Simulation summary

r2SCAN run on tetragonal MnPt4Cu4 in I4/mmm finished: interband part of Im ε(ω) at a photon energy of 0.5 eV = 50, interband part of Im ε(ω) at a photon energy of 0.75 eV = 37, interband part of Im ε(ω) at a photon energy of 1 eV = 35, interband part of Im ε(ω) at a photon energy of 1.25 eV = 29, interband part of Im ε(ω) at a photon energy of 1.5 eV = 28, interband part of Im ε(ω) at a photon energy of 2 eV = 21
r2SCAN run on tetragonal Ni3Pt4Al in I4/mmm finished: interband part of Im ε(ω) at a photon energy of 3 eV = 14, interband part of Im ε(ω) at a photon energy of 5 eV = 5.4